Simulation summary

We ran optB88-vdW//rev-vdW-DF2 on hexagonal Sc2Al (P63/mmc) and found that its formation energy from the elements is -0.38 eV atom⁻¹.
We ran r2SCAN on cubic Pd3Ga7 (Im-3m) (r2SCAN lattice parameters and atomic positions) and found that its ballistic-limit conductance per cross-sectional area, current crossing the (001) plane is 0.449 ×10¹⁵ S/m², its ballistic-limit conductance per cross-sectional area, current crossing the (110) plane is 0.414 ×10¹⁵ S/m² and its ballistic-limit conductance per cross-sectional area, current crossing the (111) plane is 0.425 ×10¹⁵ S/m².
When the reaction Ti(cyclo[CCHCHCHCH])* → Ti* + cyclo[CCHCHCHCH]* on Si-terminated C54-TiSi2(111) precovered with 2.2 Ti(Cp) per nm² (1.82 nm² cell) is calculated with r2SCAN+rVV10//rev-vdW-DF2 (remark: this method puts whole depositions too far uphill; the program warned about an electronic state), the energy of reaction with all species adsorbed separately is 1.68 eV.
We ran CCSD(T)//ωB97X-D3(BJ) on the gas-phase dissociative ionization e⁻ + HfOCl → HfO + Cl⁺ + 2 e⁻ (remark: not checked against measurements) and found that its thermodynamic threshold (T = 0 K) is 17.02 eV.
When loss of one F atom from adsorbed SiFCH3 to the surface, forming SiCH3* and F*, on Si-terminated TaSi2(10-12) is calculated with optB88-vdW//rev-vdW-DF2 (remark: the same calculation in rev-vdW-DF2 missed its lab check; the surface itself rearranges), the ETS − EIS, with the adsorbed reactant as initial state is 0.25 eV.
We ran HSE06 + transition-state theory with r2SCAN prefactors on an O vacancy in amorphous In-Ga oxide (In:Ga = 2:1) (180-atom sample no. 1) (remark: a learned potential made the glass; not checked against measurements) and found that its base-10 logarithm of the defect diffusivity in cm²/s at 100 °C in the +2 charge state is -17.3, its base-10 logarithm of the defect diffusivity in cm²/s at 200 °C in the +2 charge state is -13.8, its base-10 logarithm of the defect diffusivity in cm²/s at 300 °C in the +2 charge state is -11.5 and its base-10 logarithm of the defect diffusivity in cm²/s at 400 °C in the +2 charge state is -9.9.
We ran RPBE on S replacing Sc at the coincidence interface of Al3Sc(111) with O-terminated α-quartz SiO2(0001) (areal solute density 1/0.87 nm⁻², commensurate 3:4 surface cells, θ = 30°, ε(SiO2) = 1.7%, 1.7%) (remark: not checked against measurements; an idealized interface, with no sites tried inside the SiO2; the partner has distorted; a lower structure may exist; the solute relaxes over 1 Å off that site) and found that its ΔE_seg for the lowest-energy segregation site, bulk Al3Sc substitutional reference (negative = attractive) is -2.96 eV.
When the Se_{O} defect in monoclinic indium gallium zinc oxide (InGaZnO4) (P2/m) (cation-ordered model, O sublattice site surrounded by 1 Ga + 3 In at 2.15 Å on average, spin moment 1 μB at charge +1 and 0 μB at charge 0, higher-energy local minimum at charge +1) is calculated with HISS (remark: one charge is never the lowest (negative U); this method missed its lab check), the (+/0) CTL above the VBM is 1.24 eV and the (+/0) CTL below the CBM is 2.80 eV.
We ran RPBE//rev-vdW-DF2 on loss of one I atom from adsorbed SiClI2 to the surface, forming SiClI* and I*, on Si-terminated NbSi2(10-12) and found that its ETS − EIS, with the adsorbed reactant as initial state is 0.10 eV.
We ran r2SCAN on wurtzite GaN doped with 33.3% In on the cation sites (relaxed lattice parameters and positions (zero stress), one Ga32In16N48 SQS, no configurational averaging) (remark: not checked against measurements) and found that its longitudinal bulk acoustic wave velocity along the c axis, open circuit is 7.16 km/s.
We ran ωB97M-V//ωB97X-D3(BJ) on Br-atom loss on electron ionization of gaseous IrBr(CO) (products: Ir(CO)⁺ + Br + 2 e⁻) (remark: not checked against measurements) and found that its thermodynamic threshold (T = 0 K) is 11.30 eV.
When the reaction O-H* + Hf(MeCp)2Me(OMe) → O-Hf(MeCp)2(OMe)* + CH4 (Hf(MeCp)2Me(OMe) = methoxo(methyl)bis(methylcyclopentadienyl)hafnium) on amorphous Ta2O5 with 4.7 OH per nm² (1.27 nm² cell) is calculated with r2SCAN+rVV10 (remark: this method missed its lab check on barriers; one patch of a glass that a learned potential made; the adsorbed molecule has a nearly broken bond; the slab has a lower form), the transition-state energy relative to the adsorbed state is 0.56 eV.